{"formula": "interstitial F at the coincidence interface of B20 CoSi(001) with bcc Ta(110)", "case": "energetically preferred interstitial position, 1.15 nm² per solute atom, surface-cell ratio 6:15, rotation angle 1°, 2.7% and -3.2% strain applied to Ta", "xc": "r2SCAN meta-GGA", "remark": "not checked against measurements; an idealized interface, with no sites tried inside the Ta; r2SCAN probably overstates its magnetism; may not be fully relaxed; the host has moments that may be an artifact; the interface was relaxed in a higher electronic state", "interstitial segregation energy with respect to bulk CoSi (negative if segregation is exothermic) [eV]": -4.80}